| formula | symmetry | system | theory | conduction-band effective mass [m0] |
|---|---|---|---|---|
| Y6WS12 | R-3, No. 148 | biaxially strained by -2.4% in the (0001) plane, cell otherwise fixed | GLLB-SC | 0.81 |
| CaSbSe3 | R-3, No. 148 | keeping the CaSbS3 lattice | r2SCAN+D3(BJ) | 0.58 |
| HfSi3C4 | P-43m, No. 215 | Imm2 chemical order, 50% hetero-pairs | r2SCAN+rVV10 | 0.38 |
| ordered Ba0.5Sr0.5Cl2 | P4/mmm, No. 123 | - | LDA | 0.44 |